| formula | case | method | remark | shortest O–Zr bond [Å] | O-Zr bond length (max) [Å] | oxygen–aluminum bond distance to the adsorbate [Å] |
|---|---|---|---|---|---|---|
| bare (-111) surface of monoclinic ZrO2 | surface O atom (bonded to 2 Zr, and to Al of the adsorbate; 0.1 Å above the adsorbate-free surface's top heavy atom; one of 2 alike) beside reacted AlCl3 (split into AlCl2 (on O and Zr) and Cl (on Zr)), coverage 0.75 per nm² | r2SCAN+rVV10 | other products may be lower | 2.12 | 2.16 | 1.77 |